Simulation summary

Compound & Symmetry & Method & Remark & Energy of mixing from NiAl and NiGe in the Pm-3m structure [meV/atom] \\
\hline
Ni2AlGe & P4/mmm & r²SCAN-L & doubtful: the cell and its end members may not have kept one structure & -7.490 \\
Ni4Al3Ge & Im-3m & RPA@r²SCAN & - & -38.36 \\